First-principles data

PET-MAD-S 1.6 (machine-learned potential) gives a neutral S vacancy in AsS (C2/m) (36-atom cell, As-rich) (remark: doubtful: it includes the strain energy of another functional's geometry) a defect formation energy of 1.4 eV.
r2SCAN predicts that Y3RhPd2InSn2 (Amm2) has an a of 3.738 Å, a length of lattice vector b of 13.40 Å, a length of lattice vector c of 7.700 Å, a crystal density of 8.051 g cm⁻³, a ⟨dNN⟩ of 2.861 Å and a minimum atomic pair distance r_min of 2.723 Å.